First-principles data

monoclinic GeSi₂S₆ in C2/c by hybrid DFT (HSE06) => calculated E_gap 2.80 eV